Simulation summary

Fe4CoPd2Ni (P4mm), (110) surface, 9.4 Å film
functional: PBEsol
mean distance to the nearest neighbour: 2.447 Å
distance between the film's outermost nuclei: 7.762 Å
shortest distance between two atoms: 2.329 Å

tetragonal TaFeGa5 (P4/mmm, no. 123)
functional: r2SCAN
lattice constant a: 4.032 Å
lattice constant c: 6.521 Å
density: 9.170 g/cm³
mean distance to the nearest neighbour: 2.515 Å
mean distance from Ta to its 12 nearest neighbours: 2.829 Å

orthorhombic PtAu4Ag (Cmc2_1, no. 36), (0 1 0)-oriented surface, 14.8 Å film
functional: PBEsol
remark: doubtful: this method may have relaxed the cell to another structure than the given one
surface energy: 1.23 J/m2

tetragonal Sc5Se4 (I4/m, no. 87), neutral V_Se, 27-atom cell
functional: r2SCAN
density of states within about 0.4 eV of the Fermi level: 0.872 states/eV per atom

trigonal Ba3FeBi2O9 (P-3m1, no. 164), neutral O_i, 30-atom cell
functional: HSE06
density of states within about 0.4 eV of the Fermi level: 0.062 states/eV per atom
spin polarisation near the Fermi level: -30.01 %
net spin moment of the cell: 9.068 μB
largest spin moment on one atom: 4.037 μB

hexagonal TaMnGe (P-62m, no. 189), (10-10)-oriented surface, 11.1 Å film
functional: PBEsol
surface energy: 2.70 J/m2

chalcopyrite AgInS2 (I-42d, no. 122), Sc_Ag, 1 in 8
functional: r2SCAN+D3(BJ)
substitution energy: -1.42 eV

tetragonal BeCu2SnTe4 (I-4, no. 82), Zn_Cu (site 1 of 2), 1 in 8
functional: HSE06
calculated gap between filled and empty levels: 0.000 eV